DFT results

crystal, space group, functional, result
Y3Pd8Au, "R3m, #160", r2SCAN, spectral position of the reflectivity minimum 650 nm; reflectance at the dip 52 %
C6H16Cl2N2O3, "P21, #4", r²SCAN + spin-orbit coupling, "bandgap (r2SCAN, SOC included) 5.17 eV"
LaAu2O4, I41/a, HSE06, largest absolute integrated magnetization in any Au atomic sphere 0.49 μ_B; largest absolute integrated magnetization in any O atomic sphere 0.12 μ_B
Cu2NiGeTe4, "I-42m, #121", r²SCAN+rVV10, Bader partial charge averaged over Cu sites 0.18 e; Bader partial charge averaged over Ni sites 0.13 e; Bader partial charge averaged over Ge sites 0.38 e; Bader partial charge averaged over Te sites -0.22 e
Ca2RhAg, P4/mmm, r2SCAN, "CIELAB lightness L* 82; CIELAB a* (+ red, − green) 1; CIELAB b* (+ yellow, − blue) 4; chroma in the CIE L*a*b* colour space 4"
C10H18N2O8Zn, "P21/c, #14", r²SCAN+rVV10 shifted to the HSE06 gap, index of refraction at 589 nm along a principal axis tilted 47° from a 1.55; principal index of refraction at λ = 589 nm with vibration direction 22° from c 1.72; b-axis refractive index at 589 nm 1.75
Sr6N3BrF2, "P-3m1, #164", HSE06, calculated band gap Eg 2.61 eV
AgCr2Se4, Fd-3m, r2SCAN, saturation magnetisation μ_0M_s 0.41 T; electron spin polarisation at εF 47 %
LiScSe2, "R-3m, #166", r2SCAN, formation energy from the elements -1.83 eV/atom
Sr2Cu4GaGe3, P-4m2, r2SCAN, plasma frequency 5.40 eV; root-mean-square Fermi velocity 7.18 ×10⁵ m/s; electrical resistivity times electron MFP 12.5 ×10⁻¹⁶ Ω m²; plasma frequency along the direction where it is lowest 4.57 eV; ħω_p (max) 5.77 eV; ρλ product along the best axis 10.9 ×10⁻¹⁶ Ω m²
Ni2CoS4, "Imma, #74", r2SCAN, unscreened Drude plasma energy 3.00 eV; minimum Drude plasma frequency over polarization directions 2.94 eV; lowest plasmon energy 22.19 eV; solar absorptance of an opaque sample 47 %; fraction of daylight transmitted by a 10-nm-thick film 26 %; width of the hyperbolic region 0.00 eV
HfZr2Ga, P4/mmm, r2SCAN, reflectivity (450 nm) 57 %; reflectivity (550 nm) 58 %; reflectivity (633 nm) 58 %; reflectivity (650 nm) 60 %
Ba3V4O13, "C2/c, #15", r²SCAN + spin-orbit coupling, "bandgap (r2SCAN, SOC included) 3.38 eV"
Sc3Ge2, P4/mbm, r2SCAN, Vzz(Ge) 9.66 ×10²¹ V/m²; EFG asymmetry parameter η at the Ge site 0.25; Ge quadrupolar coupling magnitude 45.8 MHz; max. NQR freq. (Ge) 7.60 MHz
C2H12Br4HgN2O, "P21/m, #11", r²SCAN+rVV10, hole effective mass along [010] 3.1 m_e; effective mass of holes at an angle of 10° to [101] 6.7 m_e; effective mass of holes at an angle of 5° to [10−1] 23 m_e
ScRu2Al2, "P4/mbm, #127", r2SCAN, Vzz(Sc) 6.89 ×10²¹ V/m²; EFG asymmetry parameter η at the Sc site 0.00; Sc quadrupolar coupling magnitude 36.6 MHz; max. NQR freq. (Sc) 7.85 MHz; Vzz(Ru) 8.74 ×10²¹ V/m²; EFG asymmetry parameter η at the Ru site 0.91
ordered BaHf0.5Zr0.5O3, "Fm-3m, #225", r2SCAN, elastic constant C11 329 GPa; elastic constant C12 86.2 GPa; elastic constant C44 94.9 GPa
MgHfZr2, "R-3m, #166", r2SCAN, unscreened Drude plasma energy 4.13 eV; minimum Drude plasma frequency over polarization directions 2.43 eV; lowest plasmon energy 15.37 eV; solar absorptance of an opaque sample 39 %; fraction of daylight transmitted by a 10-nm-thick film 19 %; width of the hyperbolic region 0.00 eV
MnAm2O2Se2, P-4m2, r2SCAN, formation energy from the elements -2.29 eV/atom
C4H6N4O, P21/c, r²SCAN+rVV10, me* (DOS) 13 m_e; effective density of states in the conduction band at 300 K 1.2e+21 cm^-3; ΔE to next CB 0.00 eV; mh 8.4 m_e; valence-band density-of-states effective mass 7.6 m_e; NV (300 K) 5.2e+20 cm^-3
La4GaGe2, I-42d, r2SCAN, Bader partial charge averaged over La sites 1.32 e; Bader partial charge averaged over Ga sites -1.63 e; Bader partial charge averaged over Ge sites -1.83 e
Mn3Cr2Sn(PO4)6, P1, r²SCAN+U, cell volume per atom 12.0 Å³/atom
Ca2CoRh2Ir2B4, Fmmm, r2SCAN, interband ε2 at 0.5 eV 16; interband ε2 at 0.75 eV 16; interband ε2 at 1 eV 20; interband ε2 at 1.25 eV 24; interband ε2 at 1.5 eV 30; interband ε2 at 2 eV 22
CaHoCuS3, Cmcm, r2SCAN, Cu–S nearest-neighbor distance 2.31 Å; Ho–S nearest-neighbor distance 2.71 Å; Ca–S nearest-neighbor distance 2.85 Å